With HSE06 hybrid DFT, we obtain for the (100) surface of YNbSn (space group P4/nmm) (8.3 Å film) a work function φ of 3.8 eV.
With DFT (PBEsol), we obtain for a Ti$_{6}$BP$_{2}$(10-10) slab (space group P-62m) (5.6 Å film) a work function φ of 3.9 eV.
With r2SCAN meta-GGA, we obtain for Mg substituting for In (site 7 of 7) in In7AlSb8 (space group P1) (1 in 14) a unit-cell parameter a of 4.600 Å, a unit cell dimension b of 10.25 Å, a c-axis lattice parameter of 12.16 Å, an average distance from the dopant site to its 4 nearest neighbors of 2.800 Å and a relative variation of the volume per atom of -0.415 %.
With OFR2, we obtain for a V$_\text{Nb}^{0}$ center in Nb$_{3}$N$_{2}$ (niobium nitride) (space group R-3c) (40-atom cell, Nb-rich) (remark: doubtful: it includes the strain energy of another functional's geometry) a ΔE$_{f}$ of 2.2 eV.
With HSE06 hybrid DFT, we obtain for the (0001) surface of V4Mo3 (space group R-3m) (18.6 Å film) a theoretical energy gap of 0.0 eV.
Calculations on the (100) face of Hf$_{4}$Rh$_{3}$Zn intermetallic (space group I4/mmm) (11.6 Å film) with vdW-DF3-opt2 yield a mean density of states in a window of roughly ±0.2 eV centred on E$_{F}$ of 0.669 states/eV per atom.
Calculations on a barium metasilicate(001) slab (space group P2$_{1}$2$_{1}$2$_{1}$) (6.2 Å film) with DFT (PBEsol) yield a γ$_{surf}$ of 0.4 J m-2.
Calculations on a V$_\text{In}^{0}$ center (site 3 of 6) in In$_{6}$N$_{4}$PAs (space group P3m1) (36-atom cell) with PBE0 (remark: doubtful: the moment doesn't fit the electron count, so bands are partly filled on this k-mesh) yield a total spin magnetic moment of the cell of 1.5 Bohr magnetons and a largest atomic spin magnetic moment of 0.178 Bohr magnetons.
Calculations on the (11-20) face of BaRh$_{2}$Zn intermetallic (space group R3m) (8.7 Å film) with HSE06 hybrid DFT yield a work function φ of 3.1 eV.
Calculations on LaCrS$_{3}$ (lanthanum chromium sulfide) (space group Pnma) with AM05 yield a largest atomic spin magnetic moment of 3.030 Bohr magnetons.
With HSE06 hybrid DFT, we obtain for the (001) face of Tl$_{2}$ZnF$_{4}$ (thallium zinc fluoride) (space group I4/mmm) (13.8 Å film) a theoretical energy gap of 5.1 eV.
Calculations on an Ir$_\text{Rh}^{0}$ center in IrRh intermetallic (space group Pmmn) (32-atom cell, Ir-rich) with r²SCAN+SOC (remark: doubtful: it includes the strain energy of another functional's geometry) yield a ΔE$_{f}$ of 0.0 eV.
Calculations on NaTlO (sodium thallium oxide) (space group Pmmn) with r²SCANh yield a theoretical widest band gap in the vicinity of the Fermi level of 1.410 eV and a theoretical energy gap between occupied and unoccupied states of 1.410 eV.
Calculations on the (11-20) surface of PtPd2Ge4 (space group R-3m) (7.9 Å film) with HSE06 hybrid DFT yield a theoretical energy gap of 0.0 eV.
With SG4, we obtain for a VWAsP(100) slab (space group Pmn2$_{1}$) (9.8 Å film) a work function φ of 4.4 eV.
Calculations on a cadmium sulfide(100) slab (space group P4$_{2}$/mnm) (10.6 Å film) with HSE06 hybrid DFT yield a γ$_{surf}$ of 0.3 J m-2.
With optPBE-vdW, we obtain for a V$_\text{Si}^{0}$ center (next to 2 Si and 8 W) in W$_{9}$NiSi$_{6}$ (tungsten nickel silicide) (space group C2) (32-atom cell, from the pure elements) (remark: doubtful: it includes the strain energy of another functional's geometry) a ΔE$_{f}$ of 0.9 eV.
With r²SCAN+SOC, we obtain for the (010) surface of TaPt5 (space group C2/m) (7.8 Å film) a mean density of states in a window of roughly ±0.2 eV centred on E$_{F}$ of 0.704 states/eV per atom.
Calculations on Cs$_{2}$AgAuBr$_{6}$ (cesium silver gold bromide) (space group I4/mmm) with r2SCAN meta-GGA yield a directionally averaged hole effective mass (harmonic mean) of 0.312 mₑ.
With DFT (PBEsol), we obtain for Lu$_{2}$Sc$_{2}$InN$_{5}$ (lutetium scandium indium nitride) (space group C2) an enthalpy of formation of -1.6 eV/atom.
With HSE06 hybrid DFT, we obtain for a Pd$_\text{Mg}^{0}$ center in MgPt$_{6}$Pd intermetallic (space group Fm-3m) (32-atom cell, from the pure elements) (remark: doubtful: it includes the strain energy of another functional's geometry) a ΔE$_{f}$ of 2.9 eV.
Calculations on a Zr$_\text{V}$ center in gadolinium vanadate (space group I4$_{1}$/amd) (25% Zr) with LDA+U yield a total spin magnetic moment of the cell of 27 Bohr magnetons and a largest atomic spin magnetic moment of 6.861 Bohr magnetons.
Calculations on inverse spinel nickel ferrite (space group Imma) with DFT (PBEsol) (remark: doubtful) yield a mean density of states in a window of roughly ±0.4 eV centred on E$_{F}$ of 0.556 states/eV per atom, a spin polarization near the Fermi level of -80.49 % and a largest atomic spin magnetic moment of 3.221 Bohr magnetons. Experiment gives NiFe2O4 (Fd-3m) an ordered moment of 4.73 μB (for Fe, octahedral site, neutron diffraction).
Calculations on a Sb$_\text{Cd}$ center in CdZn$_{2}$Se$_{3}$ (cadmium zinc selenide) (space group P3m1) (1 in 4) with DFT (PBEsol) yield a unit-cell parameter a of 4.057 Å, a c-axis lattice parameter of 10.38 Å, an average distance from the dopant site to its 4 nearest neighbors of 2.791 Å and a relative variation of the volume per atom of 1.696 %.
With BEEF-vdW, we obtain for a CdHgSSe(100) slab (space group Pmn2$_{1}$) (6.3 Å film) (remark: doubtful: it includes the strain energy of another functional's geometry) a γ$_{surf}$ of 0.3 J m-2.
Calculations on a neutral O vacancy in Li3BaTa4O12 (space group Im-3) (40-atom cell) with DFT (PBEsol) yield a mean density of states in a window of roughly ±0.4 eV centred on E$_{F}$ of 0.177 states/eV per atom.
Calculations on Ti$_{2}$InN (titanium indium nitride) (space group R3m) with HSE12 yield a mean density of states in a window of roughly ±0.4 eV centred on E$_{F}$ of 0.359 states/eV per atom.
Calculations on a Hf$_\text{Ta}$ center (site 5 of 5) in ordered Ta$_{0.625}$Nb$_{0.375}$W (space group Cmm2) (20% Hf) with DFT (PBEsol) yield a mean density of states in a window of roughly ±0.4 eV centred on E$_{F}$ of 0.805 states/eV per atom.
With SevenNet-l3i5 (machine-learned potential), we obtain for PdAu$_{2}$Sn$_{3}$ intermetallic (space group R-3c) an enthalpy of formation of -0.3 eV/atom.
Calculations on the (10-10) surface of Zr3FeAl3Si2 (space group P-62m) (5.7 Å film) with DFT (PBEsol) yield a mean density of states in a window of roughly ±0.2 eV centred on E$_{F}$ of 0.623 states/eV per atom.
Calculations on TaMo2 (space group P4/mmm) with LDA (VWN) yield a mean density of states in a window of roughly ±0.2 eV centred on E$_{F}$ of 0.480 states/eV per atom.
With PBEsol+DMFT, we obtain for the (100) face of LaPd$_{2}$GaGe (lanthanum palladium gallium germanide) (space group P4/nmm) (6.5 Å film) a maximum long-time d-shell magnetic moment in the paramagnetic phase of 0.017 Bohr magnetons, a largest instantaneous d-electron local moment of 0.775 Bohr magnetons and a quasi-particle mass in units of the bare band mass of 1.008.